Calculated properties

At the r2SCAN+D3(BJ) level, tungsten(IV) chloride (WCl4) (C2/m, No. 12) shows a mean distance from W to its 7 nearest neighbours of 2.421 Å.
According to r2SCAN meta-GGA, O16Ti7W (P1, No. 1) has a mean distance from W to its 7 nearest neighbours of 2.036 Å.